First-principles data

PBEsol on r2SCAN geometries predicts that Ru migration by the interstitial mechanism in Hf (P63/mmc) (remark: not checked against measurements; a lower path may be missing; activation energies built on it missed their lab check) has a migration barrier (along [001]) of 0.25 eV and a migration barrier (in all three dimensions) of 0.25 eV.
RPBE gives Ta vacancy in Ta2Si (I4/mcm) (remark: the same calculation in r2SCAN missed its lab check on diffusion in compounds) a migration barrier (in the basal plane) of 2.83 eV, an activation energy of diffusion, formation plus migration (in the basal plane, stoichiometric crystal at 300 °C) of 5.31 eV, a migration barrier (along c) of 2.83 eV and an activation energy of diffusion, formation plus migration (along c, stoichiometric crystal at 300 °C) of 5.31 eV.
r2SCAN predicts that the Al adatom on Li-terminated L12 Al3Li(100) (surface atoms displaced to the lowest-energy structure found in the as-cut cell) (remark: this method missed its lab check on pure metals' adatoms; its lowest form is Al on Li's site plus Li adatom; may not be converged with the cell's size; this form of the face wouldn't be stable in equilibrium) has a migration barrier of 0.31 eV, an activation energy of diffusion, formation plus migration (stoichiometric crystal at 300 °C) of 0.54 eV and a saddle-point energy relative to the unreconstructed defect of 0.22 eV.
HSE06 on r2SCAN geometries predicts that vacancy-mediated Al self-diffusion in Ti2AlC (P63/mmc, hexagonal) (matrix self-diffusion) (remark: not checked against measurements; a hybrid on so coarse a k-mesh is unreliable in a metal; activation energies built on it missed their lab check) has a migration barrier (within the (001) plane) of 0.93 eV.
r2SCAN gives Ru(i) diffusion in Nb (Im-3m, cubic) (remark: not checked against measurements; activation energies built on it missed their lab check) a migration barrier (in all three dimensions) of 0.12 eV.
HSE06 gives H(i) diffusion in zinc-blende GaAs (F-43m, cubic) (path: the lowest for long-range travel, charge -1) a migration barrier of 0.96 eV.
r2SCAN predicts that S migration by the interstitial mechanism in zinc-blende SiGe (F-43m) (an ordered alloy, path: the lowest for long-range travel, charge 0) (remark: not checked against measurements) has a migration barrier of 1.54 eV.
r2SCAN gives Ca(i) diffusion in 2H-AlN (path: the lowest for long-range travel within one plane, charge +2) (remark: not checked against measurements) a migration barrier of 0.73 eV, a migration volume (positive if pressure raises the barrier) of -1.0 Å³, a slope of the migration barrier with tensile biaxial strain in the (001) plane of 175 meV/%, a slope of the migration barrier with tensile strain under uniaxial stress along [100] (minimum over orientations) of 60 meV/% and a slope of the migration barrier with tensile strain under uniaxial stress along [100] (maximum over orientations) of 64 meV/%.
PBEsol gives diffusion of the interstitial H along the Σ5 (310)[001] symmetric tilt grain boundary in diamond-cubic Si (defect charge state 0) (remark: not checked against measurements) a migration barrier (along [001]) of 0.57 eV, a migration barrier (along [1-30]) of 0.57 eV, a migration barrier in the easiest direction minus the bulk's of 0.34 eV and a migration barrier in the easiest direction minus the bulk's, plus the segregation energy of -0.07 eV.
r2SCAN gives Ga migration by the interstitial mechanism in MgO (Fm-3m) (path: the lowest for long-range travel, charge +1) (remark: not checked against measurements) a migration barrier of 1.35 eV.
optB86b-vdW on r2SCAN geometries gives Cu(i) diffusion in W2C (P-31m, trigonal) (remark: not checked against measurements) a migration barrier (within the (001) plane) of 1.86 eV, a upper bound on the migration barrier (in all three dimensions) of 3.10 eV and a solution energy at the highest saddle (against bulk Cu) of 5.04 eV.
PBEsol on r2SCAN geometries gives Ni diffusion by exchange with a vacancy in TaSi2 (P6222, hexagonal) (occupying the Si lattice site, associated with a missing Si atom) (remark: not checked against measurements; activation energies built on it missed their lab check) a migration barrier (along [001]) of 1.09 eV, a upper bound on the migration barrier (in all three dimensions) of 1.15 eV and a top of the highest hop in which the guest moves (above the lowest guest-vacancy pair) of 1.09 eV.
PBEsol predicts that the Al adatom on the Ca-terminated C15 Al2Ca(311) surface (lowest-energy termination, no surface reconstruction) (remark: the same calculation in r2SCAN missed its lab check on pure metals' adatoms; this ideal face wouldn't be stable in equilibrium) has a migration barrier (along [0-11]) of 0.88 eV.
r2SCAN gives the Zr vacancy on CrB-structured ZrSi(010) with Si termination (lowest-energy termination, no surface reconstruction) (remark: this method missed its lab check on pure metals' adatoms; uses lower magnetic states in which it wasn't relaxed) a migration barrier (along [001]) of 2.60 eV, an activation energy of diffusion, formation plus migration (along [001], stoichiometric crystal at 300 °C) of 4.89 eV, a migration barrier counted from the lowest metastable state on its path (along [001]) of 1.89 eV, a migration barrier (across [001]) of 2.77 eV, an activation energy of diffusion, formation plus migration (across [001], stoichiometric crystal at 300 °C) of 5.06 eV and a migration barrier counted from the lowest metastable state on its path (across [001]) of 2.03 eV.
RPBE gives the Mo vacancy on Si-terminated A15 Mo3Si(110) (lowest-energy termination, no surface reconstruction) (remark: the same calculation in r2SCAN missed its lab check on pure metals' adatoms; uses lower magnetic states in which it wasn't relaxed) a migration barrier (along [001]) of 1.31 eV, an activation energy of diffusion, formation plus migration (along [001], stoichiometric crystal at 300 °C) of 2.88 eV, a migration barrier counted from the lowest metastable state on its path (along [001]) of 0.87 eV, a migration barrier (across [001]) of 2.94 eV and an activation energy of diffusion, formation plus migration (across [001], stoichiometric crystal at 300 °C) of 4.51 eV.
r2SCAN predicts that Ti(i) diffusion in m-HfO2 (path: the lowest for long-range travel along one line, charge +2) (remark: a change of spin could lower the barrier; not checked against measurements) has a migration barrier of 2.85 eV, a migration volume (positive if pressure raises the barrier) of 11.6 Å³, a slope of the migration barrier with tensile biaxial strain in the (001) plane of -70 meV/% and a slope of the migration barrier with tensile strain under uniaxial stress along [100] of -104 meV/%.